DFT results

| compound | space group | case | functional | remark | result |
|---|---|---|---|---|---|
| Gd-substituted wurtzite GaN (8.33% cation-site substitution) | - | stress-free, one quasi-random Ga44Gd4N48 cell, lowest unconstrained path found for polarization reversal in 48 formula units | r2SCAN | not checked against measurements | energy barrier to polarisation reversal, ΔEb 93.6 meV per formula unit |
| amorphous SiO2 with 4.1 OH per nm² | - | reaction O-H* + Hf(NO3)4 → O-Hf(NO3)3* + HNO3 at a full inhibitor layer of (dimethylamino)trimethylsilane (bound by SiMe3(NMe2) + H* → SiC3H9* + C2H7N; 2.8 per nm²), 1.45 nm² cell, gas at 10 Pa | transition-state theory on optB88-vdW//r2SCAN+rVV10 | not checked against measurements; one patch of a glass that a learned potential made; the slab has a lower form; with estimated vibrations | log10 of the net rate per site in s⁻¹ at 150 °C, ignoring competing reactions -19.6; log10 of the net rate per site in s⁻¹ at 250 °C, ignoring competing reactions -16.3; log10 of the net rate per site in s⁻¹ at 350 °C, ignoring competing reactions -14.0 |
| Pt (111), bare | - | reaction Ru(tmm)(CO)3 → C7H5O3Ru* + H* (by C-H scission; Ru(tmm)(CO)3 = tricarbonyl(trimethylenemethane)ruthenium), 1.07 nm² cell | r2SCAN+rVV10 | its electronic state is in doubt | dTS(C–H) of the bond cleaved in the reaction 1.53 Å; lower bound on the magnitude of the imaginary vibrational frequency at the transition state 747 cm^-1 |
| the gas-phase dissociation CCl4 → CCl3 + Cl | - | - | r2SCAN-D4//ωB97X-D3(BJ) | not checked against measurements | bond dissociation energy D_0 2.70 eV |
| Cu substituting for Si at the Σ13 (510)[001] symmetric tilt grain boundary in diamond-cubic Si | - | substituting for Si 0.2 Å from the boundary plane, charge 0, one solute atom per 1.51 nm² | r2SCAN | not checked against measurements | energy change on moving the solute from a substitutional site in bulk Si to the segregation site -0.51 eV |
| m-hafnia | - | iron replacing hafnium (FeHf), charge -1, spin 5/2, about C1 symmetry, nucleus: O with 3 Hf at 2.11 to 2.19 Å and 1 Fe at 2.30 Å, 2.3 Å from the atom with the most spin | r2SCAN on HSE06 geometries | - | ¹⁷O quadrupolar coupling constant CQ -1.15 MHz; Voronoi spin population of the atom 0.051 electrons |
| 4H-silicon carbide | - | silver replacing carbon (AgC), on the 2b site with 4 Si neighbours at a mean 1.88 Å | G0W0 from r2SCAN + r2SCAN relaxation energies | less sure for a partly filled d or f shell; a lower state may be missing; the host's gap may be too narrow; not converged with the cell's size; not checked against measurements | trap level Et − Ev (2+/+) 1.77 eV |
| the reaction Ru(EtCp)* + O* → Ru* + cyclo[C(CH2CH3)(O)CHCHCHCH]* on Ru(10-15) | - | - | harmonic transition-state theory on RPBE//rev-vdW-DF2 | the saddle is only one stage's, and another may be higher; the barrier may be far too high, as the path may not begin at the reactant's lowest pose; DFT didn't follow the whole path | log₁₀(k1/s⁻¹), forward step, per site with θ = 1 for each adsorbed reactant, T = 200 °C -13.4; log₁₀(k1/s⁻¹), forward step, per site with θ = 1 for each adsorbed reactant, T = 300 °C -8.8; log₁₀(k1/s⁻¹), forward step, per site with θ = 1 for each adsorbed reactant, T = 400 °C -5.6; log10 of the reverse rate constant in s⁻¹ at 300 °C, per site at unit coverages 8.9 |
| reaction Ir(hfac)* → Ir(CF3C(O)CC(CF3)O)* + H* on Ir(211) | - | hfac: hexafluoroacetylacetonate | rev-vdW-DF2 | - | d(C–H) at the transition state for the bond being cleaved 1.48 Å; imaginary frequency of the transition state (magnitude, rigid slab) 827 cm^-1; Q_ads^TS (Bader, net) -0.66 e; ΔZPE‡ (forward) -0.16 eV |
| cubic nickel (Ni) | No. 225 | F_i migration, ferromagnetic, at the highest saddle for diffusion in three dimensions, F next to 6 Ni | RPBE | - | shortest F-Ni interatomic distance 1.91 Å; distance from F to the nearest ideal Ni lattice site 1.53 Å; F jump distance 1.53 Å |
| β-ZrF4(100) carrying one extra ZrF4 formula unit | - | ligand transfer F* + SiCl2(CH3)2 → Cl* + SiFCl(CH3)2, which hands Cl to the added Zr atom (originally bonded to 6 F), 1.54 nm² cell | transition-state theory on rev-vdW-DF2//r2SCAN+rVV10 | r2SCAN+rVV10 missed its lab check on barriers | log10 of the reaction rate per free site (s⁻¹) from the gas at 1 Torr and 150 °C -2.5; log10 of the reaction rate per free site (s⁻¹) from the gas at 1 Torr and 250 °C -2.1; log10 of the reaction rate per free site (s⁻¹) from the gas at 1 Torr and 350 °C -1.7; log10 k (k in s⁻¹) at 150 °C, starting from the adsorbed state 4.3; log10 k (k in s⁻¹) at 250 °C, starting from the adsorbed state 5.8; log10 k (k in s⁻¹) at 350 °C, starting from the adsorbed state 6.8 |
| gaseous CoOCl | - | name: chlorooxocobalt | PBE0-D3(BJ)//ωB97X-D3(BJ) | not checked against measurements; the double hybrid and the other functionals disagree; a ground state's spin is unsure | adiabatic ionization energy 11.02 eV |
| tetragonal BaTiO3 | P4mm | Hf on Ba's site | r2SCAN with HSE06 band edges + a hydrogenic model with r2SCAN's band mass | the perfect host is probably unstable at 0 K; spin-orbit coupling matters here, and is left out; less sure for a partly filled d or f shell; the host's gap is unsure | trap level Et − Ev (2+/+) 3.30 eV; trap depth Ec − Et (2+/+) 0.00 eV; trap level Et − Ev (+/0) 3.31 eV; trap depth Ec − Et (+/0) 0.00 eV |
| tellurium-I | - | ruthenium in an interstitial position (Ru_i) | r2SCAN+rVV10 | this charge state isn't settled | Q_Bader(Ru), q = 0 -0.11 e |
| amorphous 1:4:1 indium-gallium-zinc oxide | - | O atom (neighbours Ga at 1.87 Å (which has 4 O), Ga at 1.91 Å (4 O), Ga at 1.95 Å (4 O); 2.6 Å from the defect) at an O vacancy (charge +1; the missing O was bonded to 3 Ga; nearest metals Ga at 1.7 Å, Ga at 2.0 Å, Ga at 2.1 Å, Ga at 2.8 Å and Ga at 3.4 Å) | r2SCAN | a learned potential made the glass; this form is never the stable one in HSE06 | s contribution to the local spin moment in the PAW sphere 0.005 electrons; p-electron spin moment of the atom within its PAW sphere 0.040 electrons |
| the reaction Ni(tmeda)Cl2* → Ni(CH3N(CH3)CH2CHN(CH3)CH3)Cl2* + H* on Si-terminated NiSi2(111) | - | tmeda: tetramethylethylenediamine | optB88-vdW//rev-vdW-DF2 | this method puts whole depositions too far uphill | reaction energy E_rxn, non-interacting separate adsorbates 0.71 eV |
| bare C54-phase TiSi2(001) | - | reaction Hf(OiPr)4 → C12H27HfO4* + H* (by C-H scission; Hf(OiPr)4 = tetraisopropoxohafnium), 1.57 nm² cell, gas at 10 Pa | transition-state theory on optB88-vdW//r2SCAN+rVV10 | r2SCAN+rVV10 missed its lab check on sticking probabilities; the slab has a lower form; with estimated vibrations | log10 kr (reverse reaction, kr in s⁻¹) at 250 °C 10.5; log10 of the fraction of impinging molecules that react at 250 °C 0.0 |
| SiMe2(NMe2)2 adsorbed on bare amorphous InGaZnO4 | - | coverage 0.86 per nm², intact | r2SCAN+rVV10 | one small patch, and a learned potential made the glass | net Bader charge of the adsorbate 0.21 e; ΔE_vac on adsorption -1.91 eV |
| zinc-blende GaAs | F-43m | C on As's site next to interstitial H, charge 0, atom: C with 1 H at 1.11 Å and 3 Ga at 2.03 to 2.04 Å, part of the defect | r2SCAN | - | net Bader charge on C in the ground state -0.90 e |
| (Zn, Si)-codoped w-AlN with Zn on 8.33% and Si on 8.33% of cation sites | - | (0001) film at -2% biaxial strain, one quasi-random Al40Zn4Si4N48 cell | r2SCAN+rVV10 | not checked against measurements | static relative permittivity εr normal to c at constant strain 7.82; ε33^S (static) 9.20 |
| amorphous 5:1:6 indium-gallium-zinc oxide | - | O atom (bonded to 2 In and 2 Zn at 2.01 to 2.22 Å), defect-free, quenched sample 2 | HSE06 on r2SCAN geometries | such values missed their lab check; a learned potential made the glass | electric quadrupole coupling constant C_Q of the O-17 nucleus -2.16 MHz |
| amorphous In-Ga-Zn oxide (In:Ga:Zn = 4:2:3) | - | O atom (bonded to 1 In, 2 Ga and 1 Zn at 1.90 to 2.51 Å), defect-free, quenched sample 2 | HSE06 on r2SCAN geometries | such values missed their lab check; a learned potential made the glass | electric quadrupole coupling constant C_Q of the O-17 nucleus 2.28 MHz |
| octafluorocyclobutane adsorbed on bare β-Ga2O3(010) | - | coverage 0.73 per nm², intact | RPBE-D3//r2SCAN+rVV10 | not checked against measurements; the surface is metastable, as it has a lower form | E_ads (negative for stable adsorption) -0.20 eV |
| Si-for-Ga substitution in a freestanding monolayer of GaSe | - | - | r2SCAN+rVV10 | such values missed their lab check | trap level Et − Ev (+/-) 1.91 eV; trap depth Ec − Et (+/-) 0.68 eV; Fermi-level position of the +1/-1 charge-state transition, with the vacuum level as zero -4.17 eV |